Computed values

With DFT-PBE, we obtain for TaWN2 in P3m1 (+3% biaxial strain in the (0001) plane) a cell parameter a of 3.156 Å, a lattice parameter c of 6.028 Å, a density ρ of 12.55 g/cc, an average distance from each atom to its closest neighbor of 1.974 Å, a d_min(Ta–first shell) of 1.984 Å and a largest Ta–ligand distance in the first coordination shell of 2.085 Å.
In the lab, FeCo (Pm-3m) shows a saturation moment per atom of 2.4 μB (nearly complete atomic order). With DFT-r2SCAN, we obtain for FeCo in R-3m a net spin moment of 2.23 μ_B/atom.
Calculations on GaAlIn4Sb6 in P3m1 (-2.4% biaxial strain in (0001), no Poisson relaxation) with DFT (LDA) yield a computed electronic band gap of 0.00 eV.
Calculations on Al2InN3 in Cc (+1.5% biaxial strain in (010), no Poisson relaxation) with PBE0@PBE yield a computed electronic band gap of 3.71 eV.
Calculations on AlSc2LaN4 in I-4m2 (in the InSc2AlN4 lattice) with DFT-r2SCAN yield an electronic density of states near the Fermi level (within about 0.2 eV) of 0.077 states/eV per atom.
Calculations on Sn3CuAu2 in R-3c with DFT-PBEsol yield a cell parameter a of 7.432 Å, a lattice parameter c of 15.98 Å, a density ρ of 10.60 g/cc, an average distance from each atom to its closest neighbor of 2.685 Å, a d_min(Cu–first shell) of 2.600 Å and a largest Cu–ligand distance in the first coordination shell of 2.800 Å.
Measurements on ZnTe (P63mc) find a = 4.31, c = 7.09 Å (hexagonal high-temperature form, high-temperature form, above 430 C). Measurements on ZnTe (F-43m) find a density of 5.6 g/cm³. With DFT-PBE, we obtain for hexagonal ZnTe in P63mc a density ρ of 5.472 g/cc, an average distance from each atom to its closest neighbor of 2.668 Å, a cell parameter a of 4.348 Å, a lattice parameter c of 7.153 Å and a minimum nearest-neighbour distance for Zn of 2.668 Å.
With DFT-PBE, we obtain for InScN2 in R-3m a static dielectric constant of 48.8.
With LAK, we obtain for PdCo2Fe in P-6m2 (remark: doubtful: it includes the strain energy of another functional's geometry) a formation energy from the elements of 0.12 eV atom⁻¹.
Calculations on SiSn in P3m1 (+3% biaxial strain in (0001), no Poisson relaxation) with WC yield an electronic density of states near the Fermi level (within about 0.2 eV) of 0.148 states/eV per atom.
With DFT-r2SCAN, we obtain for NaLaHfTiO6 in F-43m a formation energy from the elements of -3.43 eV atom⁻¹.
Calculations on GaIn4Sb5 in Imm2 (uniaxial [001] strain of -2.4%) with DFT-r2SCAN yield an energy difference ΔE with respect to the unstrained lattice of 2.642 meV/atom and a uniaxial stress (+ tensile, − compressive) of -1.005 GPa.
With DFT-PBE, we obtain for SnCs2Br6 in Fm-3m a lowest ω_opt(Γ) (< 0 if imaginary) of 22.22 cm-1.
With r2SCAN+rVV10, we obtain for CrWN2 in P-6m2 a net spin moment of 0.43 μ_B/atom.
Calculations on Rb2Au2Zr2PN3 in Fmm2 with DFT-PBEsol yield a density ρ of 5.461 g/cc, an average distance from each atom to its closest neighbor of 2.223 Å, a cell parameter a of 7.064 Å, a unit cell dimension b of 8.630 Å, a lattice parameter c of 16.37 Å and an average Zr-site bond length (3 nearest neighbors) of 2.046 Å.
With SevenNet-0 (machine-learned potential), we obtain for PbZnAg2S4 in I-42m an isotropic shear modulus μ (Hill approximation) of 6.95 GPa, an E_VRH of 20.03 GPa, an elastic stiffness constant C11 of 62.75 GPa, an elastic stiffness constant C12 of 54.72 GPa, an elastic stiffness constant C13 of 53.65 GPa and an elastic stiffness constant C33 of 61.59 GPa.
With DFT-PBE, we obtain for RuCo2Cu in Cm (+3% biaxial strain in the (100) plane) (remark: doubtful) an electronic density of states near the Fermi level (within about 0.2 eV) of 1.244 states/eV per atom and an average in-plane stress (tensile positive) of 10.98 GPa.
Calculations on Y4P3F3 in P2/m with PBE0@PBE yield a computed min. direct gap of 1.438 eV.
Calculations on InGaSe2 in P3m1 with rev-vdW-DF2 (remark: doubtful: the gap is so narrow that the bands may be inverted) yield a hole effective mass (harmonic mean over directions) of 0.097 mₑ.
Calculations on Zr3Nb2C5 in I4/mmm with WC (remark: doubtful: it includes the strain energy of another functional's geometry) yield a formation energy from the elements of -0.82 eV atom⁻¹.
With HSEsol, we obtain for cubic SrF2 in Fm-3m (-0.5% biaxial strain in the (110) plane) a computed electronic band gap of 9.01 eV.
With HSEsol, we obtain for TiSi2O6 in C2 ((001) biaxial strain, ε = +0.75%) a computed min. direct gap of 5.934 eV.
Calculations on LiCsO in P63/mmc with DFT (LDA) yield a formation energy from the elements of -1.51 eV atom⁻¹.
With SevenNet-l3i5 (machine-learned potential), we obtain for rock-salt ScN an isotropic shear modulus μ (Hill approximation) of 139.9 GPa, an E_VRH of 339.9 GPa, an elastic stiffness constant C11 of 373.7 GPa, an elastic stiffness constant C12 of 110.8 GPa, an elastic stiffness constant C44 of 145.9 GPa and a polycrystalline Poisson's ratio ν (Hill average) of 0.214.